Q: What does DFT-PBEsol give for SrSbAsO6 [No. 162]?
A: The longitudinal wave speed cL in a polycrystal is 5.852 km/s, the polycrystalline shear wave velocity is 3.184 km/s and the elastic Debye temperature θD is 443.2 K.

Q: What does MACE-MPA-0 (machine-learned potential) give for MnCoZn6 [No. 225]?
A: The longitudinal wave speed cL in a polycrystal is 4.568 km/s, the polycrystalline shear wave velocity is 2.425 km/s and the elastic Debye temperature θD is 338.8 K.

Q: What does DFT-PBEsol give for CoCu11 [No. 12]?
A: The longitudinal wave speed cL in a polycrystal is 5.224 km/s, the polycrystalline shear wave velocity is 2.578 km/s and the elastic Debye temperature θD is 384.8 K.

Task: estimate the DFT-HSE06 result for WRh3 [No. 221].
Answer: longitudinal wave speed cL in a polycrystal 6.146 km/s, polycrystalline shear wave velocity 3.423 km/s and elastic Debye temperature θD 472.4 K

Q: What does SevenNet-0 (machine-learned potential) give for Sc3InO [No. 221]?
A: The longitudinal wave speed cL in a polycrystal is 5.468 km/s, the polycrystalline shear wave velocity is 2.842 km/s and the elastic Debye temperature θD is 364.2 K.

Task: estimate the MEAM (force field) result for Cr3Ni [No. 223].
Answer: longitudinal wave speed cL in a polycrystal 6.855 km/s, polycrystalline shear wave velocity 3.894 km/s and elastic Debye temperature θD 561.4 K

Q: What does HSE12s give for CuSn2 [No. 225]?
A: The longitudinal wave speed cL in a polycrystal is 3.311 km/s, the polycrystalline shear wave velocity is 1.276 km/s and the elastic Debye temperature θD is 152.6 K.

Task: estimate the DFT-PBEsol result for LiAg2Cl3 [No. 65] (remark: doubtful: it relaxed to a cell whose proportions differ from the given one's by over 8%).
Answer: longitudinal wave speed cL in a polycrystal 3.693 km/s, polycrystalline shear wave velocity 1.513 km/s and elastic Debye temperature θD 189.7 K